Computed values

[rev-vdW-DF2] N2O adsorbed on Ir(111) precovered with 2.9 CH2CHCH2 per nm², 1.03 nm² cell: shortest bond from adsorbate N to surface Ir = 2.00 Å, shortest bond from adsorbate O to surface Ir = 2.07 Å, N-N bond length within the adsorbate = 1.21 Å, N-O bond length within the adsorbate = 1.37 Å